{"formula": "one Br atom on free-standing graphene with a six-atom hole (one ring) whose 6 rim atoms each carry one H", "xc": "r²SCAN+rVV10", "remark": "the atom probably desorbs more easily than it passes", "ΔZPE of the barrier for passing through the sheet, from the landing site [eV]": 0.01}
{"formula": "the reaction SiH3Cl* → SiH3* + Cl* on Ni/Si-terminated NiSi(111) precovered with 1.9 (Cp) per nm²", "case": "1.54 nm² cell", "xc": "harmonic transition-state theory on rev-vdW-DF2", "remark": "this method missed its lab check on clean surfaces' barriers; an adsorbed state may be short-lived", "log10 of the forward rate coefficient in s⁻¹ at 200 °C": 10.4, "log10 of the forward rate coefficient in s⁻¹ at 300 °C": 10.7, "log10 of the forward rate coefficient in s⁻¹ at 400 °C": 10.9}
{"formula": "substitutional W at the Co site of the coincident-site heterointerface between Si-terminated CoSi₂(111) and a two-layer graphene stack", "case": "substituting for Co 2.0 Å from the interface plane, one solute atom per 1.10 nm², matched at 3:7 surface cells, rotated by 10.9°, graphene strained by 0.1% and 0.1%", "xc": "r²SCAN+rVV10", "remark": "not checked against measurements; an idealized interface, with no sites tried inside the graphene", "segregation energy from its most stable form, off the lattice sites beside an empty Co site, in bulk CoSi2 (negative if bound) [eV]": -0.70}
{"formula": "reaction CCC* → C2* + C* on Al-terminated D023-ZrAl3(110)", "xc": "RPBE//rev-vdW-DF2", "remark": "not checked against measurements", "reaction energy with each species adsorbed separately [eV]": 1.50}
{"formula": "bilayer of a-HfO₂ on top of a-InGaZnO₄", "case": "In atom (bonded to 3 O at 2.30 to 2.34 Å; 2.8 Å from the defect's centre; 0.1 Å into the amorphous InGaZnO4 from the interface) at an O vacancy (charge 0; 1.9 Å into the amorphous HfO2 from the interface) in a stack", "xc": "PBEsol ΔSCF on HSE06 geometries", "remark": "atoms' shifts narrowly missed their lab check; one small model of the interface; includes a wider rearrangement of the stack; atoms move off their sites; the carrier is trapped on other atoms nearby", "In 3d core-level shift relative to the same atom in the defect-free structure [eV]": -0.95, "In 3d initial-state shift referenced to the same atom without the defect [eV]": -0.46, "screening part of the defect-induced In 3d core-level shift (same atom, with vs. without the defect) [eV]": -0.49}
{"formula": "hexagonal GeO₂", "case": "N-for-O substitution next to a Hf-for-Ge substitution, charge +1, spin 1, about C1 symmetry, nucleus: O with 1 Ge at 1.73 Å and 1 Hf at 1.92 Å, 2.82 Å from the atom with the most spin", "xc": "r²SCAN on HSE06 geometries", "e²qQ/h for ¹⁷O [MHz]": -4.68, "spin density integrated over the atom's Voronoi cell [electrons]": 0.028}
{"formula": "Si(111)–OH", "case": "one impact of a neutral 50 eV Ar atom, normal-incidence trajectory, lateral offset 1.68 Å from O (1.7 Å above top) and 1.72 Å from Si (at top), T = 0 K, evaluated when the force on the projectile is greatest", "xc": "r²SCAN+rVV10 on r²SCAN geometries", "remark": "not checked against measurements; one trajectory, not a mean", "P.E. w.r.t. the resting slab and a non-interacting projectile [eV]": 26.43}
{"formula": "3C-SiC:Pb (F-43m, [Pb] = 3.0×10²¹ cm⁻³, 6.25% of C sites)", "case": "periodic neutral impurities, r2SCAN lattice of the undoped host, spin-orbit coupling neglected", "xc": "LAK on r²SCAN geometries", "remark": "not checked against measurements; the doped cell is a semimetal; the valence band edge is ill-defined", "computed average energy of the next-to-lowest dopant band within the band gap, referenced to the valence-band maximum [eV]": 1.08, "computed lower band edge of the next-to-lowest impurity band in the gap, above EV [eV]": 0.75, "computed top of the second-lowest impurity band in the gap above the valence band edge [eV]": 1.49, "filling of the second-lowest impurity band in the gap [%]": 100, "localisation on Pb of the next-to-lowest impurity band in the gap [%]": 32, "fraction on the neighbours of Pb of the second-lowest impurity band in the gap [%]": 21}
{"formula": "orthorhombic antipolar HfO₂ (space group No. 61, Pbca) containing lutetium on 6.25% of its cation sites and charge-balancing oxygen vacancies on 1.56% of its O sites", "case": "polar-phase (111) in-plane lattice, ε∥ = +2%, this phase in its lowest-energy epitaxial orientation, single quasirandom Hf₃₀Lu₂O₆₃ supercell", "xc": "DFT-PBEsol", "remark": "not checked against measurements", "energy relative to the polar orthorhombic Pca2_1 film [meV per formula unit]": -8.4}
{"formula": "B_i (intralayer) in free-standing monolayer 1T-PtSe₂", "xc": "r²SCAN+rVV10", "stable charge state at midgap Fermi level [e]": 0.00}
{"formula": "clean (111) surface of iridium", "case": "band of the antisymmetric C-H stretch of CH2 bonded to C and Ir (one mode per cell) at the reacting site after the step Pt(MeCp)Me3 → C9H15Pt* + H* (Pt(MeCp)Me3 dissociates at a C-H bond of the ring's methyl), simulation cell of 1.0 nm²", "xc": "r²SCAN+rVV10", "remark": "not checked against measurements; the product may have lower forms", "integrated IR absorption intensity per cell, polarised along the surface normal [km/mol]": 0.1}
{"formula": "the reaction Pt(acac)2(g) + 23 H2O2(g) → Pt(s) + 10 CO2(g) + 30 H2O(g)", "case": "acac: acetylacetonate", "xc": "r²SCAN+rVV10//rev-vdW-DF2", "remark": "this method missed its lab check, putting depositions too far uphill", "ΔEel for the reaction [eV]": -73.99, "Gibbs reaction energy at 200 °C, all gases at 1 bar each [eV]": -84.97, "Gibbs reaction energy at 300 °C, all gases at 1 bar each [eV]": -87.13, "Gibbs reaction energy at 400 °C, all gases at 1 bar each [eV]": -89.23}